First-principles data

When an O atom (neighbours Ga at 1.84 Å (which has 4 O), Zn at 1.98 Å (4 O), In at 2.11 Å (5 O); 3.14 Å from the defect) at an O vacancy (charge +2; the missing O was bonded to 2 In and 1 Ga; nearest metals In at 2.2 Å, Ga at 2.3 Å, Zn at 2.8 Å and In at 3.3 Å) in a-InGaZnO₄ at a low density of 4.75 g/cm³ is calculated with LAK ΔSCF on r2SCAN geometries (remark: not checked against measurements; a learned potential made the glass; includes a lasting rearrangement of the glass; without the cell's charged background, about 0.2 eV higher per unit of positive charge), the O 1s BE shift vs. mean O BE of the defect-free film is 0.17 eV.